At the rev-vdW-DF2//r2SCAN+rVV10 level, the ligand transfer O* + NbCl5 → O-NbCl4* + Cl*, which hands Cl to a top Ga atom (originally bonded to 3 O) on bare β-Ga2O3(010) (1.37 nm² cell) (remark: not checked against measurements; the surface is metastable, as it has a lower form) shows an adsorption energy before reaction (negative if bound) of -3.07 eV. According to DD-r2SCAN, interstitial B in alpha-quartz SiO2 (space group P3221) (net spin 1 μB at charge 0 and 0 μB at charge -1, in a metastable form at charge 0) (remark: one charge is never the lowest (negative U); one vibration describes it poorly; such values missed their lab check) has a Huang Rhys factor (charge 0, from the geometry of charge -1) of 42, an effective phonon energy (charge 0, along the 0/-1 configuration coordinate) of 35 meV, a Huang Rhys factor (charge -1, from the geometry of charge 0) of 44, an effective phonon energy (charge -1, along the 0/-1 configuration coordinate) of 45 meV and an emission width at 0 K (hole capture at charge -1) of 0.59 eV. At the harmonic transition-state theory on r2SCAN+rVV10//rev-vdW-DF2 level, the reaction NbI5* → NbI4* + I* on Si-terminated NbSi2(10-12) precovered with 6.5 CH3 per nm² (1.53 nm² cell) (remark: the same calculation in rev-vdW-DF2 missed its lab check on clean surfaces' barriers; the barrier may be far too high, as the path may not begin at the reactant's lowest pose; the surface itself rearranges; the layer rearranges into a higher form than its reference, and a lower one may exist; may include a further rebuilding of the surface; may be too fast, as any rise to the separated fragments isn't counted) shows a log10 of the reaction probability per collision from the gas (300 °C, if the layer doesn't block it) of -15.5. At the RPBE level, W_3 cluster on TiN(111) with NH at 100% of the next-layer N sites (adsorbed without reacting with the surface) (remark: the same calculation in r2SCAN+rVV10 missed its lab check; rests on an intact structure that is metastable against reacting with the surface; an idealized termination) shows an energy of the heaped or upright form less the flat-lying form of -0.57 eV. At the r²SCAN level, an extra Ni atom in amorphous GeO2 (charge +2, mean over cells) (remark: not checked against measurements; a learned potential made the glass) shows a barrier to migrate 10 Å from its lowest site of 1.57 eV. According to r²SCAN, yttrium diffusing by the vacancy mechanism in Rh (space group Fm-3m, #225) (substitutional on the Rh site, paired with V_Rh) (remark: this method missed its lab check on differences between solutes) has an activation energy of diffusion with equilibrium vacancies of 3.14 eV and an activation energy of diffusion at a fixed vacancy concentration of 1.29 eV. At the optB88-vdW//rev-vdW-DF2 level, the reaction O2* → 2 O* on Ir(211) precovered with 1.6 hfac per nm² (1.82 nm² cell, hfac: hexafluoroacetylacetonate) (remark: the same calculation in rev-vdW-DF2 missed its lab check on clean surfaces' barriers; any barrier to entering the layer is left out) shows an energy of the transition state relative to the gas-phase reactant of -2.73 eV. According to ωB97X-D3(BJ), the reactant-side complex on the gas-phase abstraction pathway from Al(C2H5)3 + Br to Al(CH3CH)(C2H5)2 + HBr (spin-1/2 state) has an entropy at 298 K and 1 bar relative to the separated reactants of -107.4 J/(mol K), a Al-Br distance (additional bond between the two reactants) of 2.30 Å, a Al-Br Mayer bond order (additional bond between the two reactants) of 1.05, a total Hirshfeld charge on the first reactant's atoms of 0.25 e and a net spin population on the first reactant's atoms of 0.97. At the r²SCAN level, ZrO2 in the polar orthorhombic Pca2_1 structure with S substituted on 6.25% of the anion sites (free of stress, Zr32O60S4 per cell, easiest unconstrained route found for 180° polarization switching in 32 formula units) (remark: not checked against measurements) shows a switching barrier of 24.0 meV per formula unit. According to harmonic transition-state theory on RPBE//rev-vdW-DF2, Si3H8(a) → SiH3SiH2SiH2(a) + H(a) on Si-terminated t-MoSi2(112) predosed to a coverage of 5.6 I atoms/nm² (cell cross-section 1.24 nm^2) (remark: the barrier may be far too high, as the path may not begin at the reactant's lowest pose; the surface itself rearranges; the layer rearranges into a higher form than its reference, and a lower one may exist; the search may have missed a lower arrangement of the layer) has a log10 of the reaction probability per collision from the gas (300 °C, if the layer doesn't block it) of -26.5. According to PW6B95-D3(BJ)//ωB97X-D3(BJ), gas-phase SiH2Cl2 activation by CoCl2 through oxidative addition to yield Co(SiH2Cl)Cl3 (remark: the same calculation in ωB97M-V missed its lab check on transition metals' reaction enthalpies; a species has a lower, rearranged form; a species is a high-lying sextet, not what would really form) has a reaction enthalpy at 298 K of 257.5 kJ/mol. At the r2SCAN on HSE06 geometries level, the silicon–oxygen complex (Si_B–O_N) in h-BN (at the measured lattice, charge +1, spin 1/2, about Cs symmetry, nucleus: B with 2 N at 1.40 to 1.43 Å and 1 O at 1.47 Å, 2.68 Å from the atom with the most spin, mean of 2 alike) shows a quadrupole coupling eQVzz/h of ¹¹B of -3.45 MHz and a net spin on the atom (in its Voronoi cell) of 0.005 electrons. At the r²SCAN level, interstitial O near the interface of SiO2 on Si0.5Ge0.5(001) strained to Si (0.3 Å into the amorphous SiO2 from interface 1, bonded to 2 Si at charge 0, bonded to 2 Si at charge -2, Fermi level at the VBM of Si0.5Ge0.5, against O2 molecules) (remark: one site in one model; its rebonding leaves an atom further out short of a bond; not checked against measurements) shows a formation energy (charge -1) of -0.97 eV and a formation energy (charge -2) of -0.55 eV. At the RPBE on rescaled r2SCAN geometries level, a free-standing 1.18 nm thick (001) film of W2N (space group I41/amd) (18 atomic layers, both faces W-terminated and cut 0.14 Å above the next N layer) (remark: this method missed its lab check on elements' work functions) shows a work function of 3.85 eV. At the r²SCAN level, an O atom (bonded to 3 In; 2.71 Å from the defect) at an O vacancy with one H 2.1 Å away (charge -1; as H on metal; the missing O was bonded to 3 In; the metals nearest to the vacant site are In at 1.7 Å, In at 1.8 Å, In at 2.2 Å, In at 3.6 Å and In at 3.9 Å) in amorphous InZnO_x (In/Zn = 5/1) (remark: not checked against measurements; a learned potential made the glass; the structure isn't a minimum in HSE06; metals trap two of the electrons, and in HSE06 such forms are almost never as stable as charge +1; without the cell's charged background, about 0.2 eV higher per unit of positive charge; with the core hole its sign may differ) shows an initial-state O 1s binding-energy shift (relative to its element's mean in the defect-free film) of -0.19 eV and an initial-state O 1s binding-energy shift (relative to the same atom without the defect) of 0.24 eV. According to LAK with a full core hole on r2SCAN geometries, an O atom (neighbours Ga at 1.86 Å (which has 4 O), Zn at 2.05 Å (4 O), In at 2.18 Å (6 O), In at 2.36 Å (6 O); 2.58 Å from the defect) at an O vacancy (charge 0; the missing O was bonded to 1 In, 2 Ga and 1 Zn; nearest metals In at 1.2 Å, Ga at 1.7 Å, Ga at 2.3 Å, Zn at 2.6 Å and In at 3.6 Å) in amorphous phase of InGaZnO4 (270 K/ps quench) (remark: such values missed their lab check; a learned potential made the glass) has a shift of the onset of the O K-edge absorption (relative to the same atom without the defect) of -0.13 eV and a shift of the centroid of the O K-edge absorption (relative to the same atom without the defect) of -0.23 eV.